Simulation summary

crystal & space group & theory & remark & phonon-limited electron mean free path at 300 K [nm] & phonon-limited electrical resistivity at 300 K [μΩ-cm] \\
\hline
Fe7Co & Im-3m & phonons alone in PBEsol, with the spins held in order, at 300 K & - & 11.6 & 7.49 \\
gadolinium boride (GdB) & Cmcm, #63 & phonons alone in PBEsol, with the spins held in order, at 300 K & - & 5.1 & 31.50 \\
MnSn$_{2}$ (manganese distannide) & I4/mcm, #140 & phonons alone in PBEsol, with the spins held in order, at 300 K & relaxed again to a volume 10% smaller than its try's & 4.4 & 57.45 \\
intermetallic Fe$_{2}$Pd & Fd$\bar{3}$m, #227 & phonons alone in PBEsol, with the spins held in order, at 300 K & - & 14.7 & 9.67 \\